[PBEsol] RuAl (ruthenium aluminide) (Pm-3m), step along [010] on the Al-ended (100) surface, unreconstructed, one layer high, from the vicinal (201) surface with terraces 6.0 Å wide, second lowest-energy edge termination in PBEsol at midway chemical potentials, whose least coordinated atom is Al with 8 neighbours, with 0.5 fewer Al atoms per period than the crystal and its terraces would have (remark: such dipoles came out smaller than the few measured ones): step-induced dipole moment μ per edge repeat (μ > 0 lowers the work function) = -0.592 D
[RPBE on rescaled PBEsol geometries] Cu (copper) (Fm-3m), open step along [11-2] on the (111) surface, unreconstructed, monatomic step, from vicinal (354), terrace width 10.1 Å (remark: such dipoles came out smaller than the few measured ones): step-induced dipole moment μ per edge repeat (μ > 0 lowers the work function) = 0.260 D